DD-PBE0 on HSE06 geometries run on β-silicon nitride, Si_i, charge -3, spin 1/2, about C3h symmetry, nucleus: N with 3 Si at 1.74 to 1.76 Å, 3.77 Å from the atom with the most spin, mean of 6 alike finished: isotropic part of the nitrogen-14 hyperfine tensor = 0.05 MHz, ¹⁴N anisotropic hyperfine constant b (A∥ = a + 2b) = 0.25 MHz, C_Q(¹⁴N) = -2.46 MHz, atomic spin population (Voronoi partitioning) = 0.009 electrons